First-principles data

orthorhombic Ba2Pb [Pnma], (0 0 1) slab, 15.9 Å film by GGA-PBEsol -> vacuum work function 2.8 eV